DFT-r2SCAN run on tetragonal CO₂ (P4₂/mnm, No. 136), (1 0 3) slab finished: surface energy = 0.06 J/m²
DFT-r2SCAN run on monoclinic NiPd₃Si₄ (P2₁/m, No. 11), (1 0 2̄) slab, no spin finished: surface energy = 1.48 J/m²
DFT-r2SCAN run on tetragonal Ag₂HgZnF₄ (I4̄2m, No. 121), (3 0 1) slab (remark: perhaps lowered by a distortion) finished: surface energy = 0.05 J/m²
DFT-r2SCAN run on tetragonal YFe₂B₂ (I4/mmm, No. 139), (1 0 4) slab finished: surface energy = 2.16 J/m²
DFT-r2SCAN run on orthorhombic GeSeS₂ (P2₁2₁2₁, No. 19), (1 0 1) slab finished: surface energy = 0.31 J/m²
DFT-r2SCAN run on trigonal Co₂Rh₃ (P3̄m1, No. 164), (011̄3) slab finished: surface energy = 2.18 J/m²
DFT-r2SCAN run on TaVS6 (Pm), (10-3) surface finished: surface energy = 0.06 J/m²
DFT-r2SCAN run on cubic Rb₃OI (Pm3̄m, No. 221), (3 1 0) slab finished: surface energy = 0.23 J/m²
DFT-r2SCAN run on rhombohedral LiSbN₂ (R3̄m, No. 166), (112̄3) slab (remark: may be polar) finished: surface energy = 1.80 J/m²
r2SCAN+rVV10 run on beta-LiAsSe₂, (3 1 0) slab finished: surface energy = 0.34 J/m²
DFT-PBEsol run on cubic MnThN₃ (Pm3̄m, No. 221), (2 1 1) slab (remark: perhaps lowered by a distortion) finished: surface energy = 1.50 J/m²
DFT-r2SCAN run on Mn5Rh4Pt (R-3m), (10-17) surface finished: surface energy = 2.13 J/m²
DFT-r2SCAN run on monoclinic Sc₆Mn₃Ni₆RuGa₂ (C2/m, No. 12), (1 1 1) slab finished: surface energy = 1.83 J/m²
DFT-PBEsol run on orthorhombic Zr₂Ir₃Pt₃ (Pmmm, No. 47), (1 1 1) slab finished: surface energy = 2.78 J/m²
DFT-r2SCAN run on Na2ZnSnO4 (I-42m), (110) surface finished: surface energy = 0.78 J/m²
r2SCAN+rVV10 run on orthorhombic Cs₂TiS₃ (Cmcm, No. 63), (2 0 1) slab finished: surface energy = 0.30 J/m²